DFT results

[PBEsol] tetragonal Al₄CuPd₂ [P4/mmm, no. 123], Ga-for-Al substitution, substitution level 1/16: ΔE_sub = 0.4 eV
[r²SCAN+SOC] hexagonal GeSb4Te7 [P-3m1], Lu substituting for Sb (site 1 of 2), 1 in 12 (remark: doubtful: it includes the strain energy of another functional's geometry): ΔE_sub = -3.4 eV
[PBEsol] trigonal Al₄CoCu [P3m1, no. 156], Si-for-Al substitution (next to 9 Al and 3 Cu), substitution level 1/16: ΔE_sub = 0.3 eV
[HSE06] In2S3 [R-3c], Pt substituting for In, 1 in 12 (remark: doubtful: it includes the strain energy of another functional's geometry): ΔE_sub = 1.9 eV
[MACE-MPA-0 (machine-learned potential)] rhombohedral Ag₂GaPdY₄ [R3̄m, no. 166], In-for-Ga substitution, substitution level 1/4: ΔE_sub = 0.2 eV
[PET-OMat-S (machine-learned potential)] famatinite Cu3SbS4 [I-42m], Te substituting for Sb, 1 in 4: ΔE_sub = 1.1 eV
[r2SCAN] Ca2PtNi3 [R-3m], Sr substituting for Ca, 1 in 8: ΔE_sub = 0.6 eV
[r²SCAN+SOC] cubic PtSi₂ [Fm3̄m, no. 225], Zn-for-Pt substitution, substitution level 1/16: ΔE_sub = 3.8 eV